First-principles data

| formula | space group | functional | index of refraction at 589 nm for light polarized perpendicular to the c-axis | refractive index for 589 nm light polarised parallel to the c-axis |
|---|---|---|---|---|
| MnTi2O4 | I4_1/a, no. 88 | r²SCAN+U shifted to the HSE06 gap | 2.42 | 2.45 |
| NaTl3MnCl6 | R-3c, no. 167 | r²SCAN+U+rVV10 shifted to the HSE06 gap | 2.02 | 1.98 |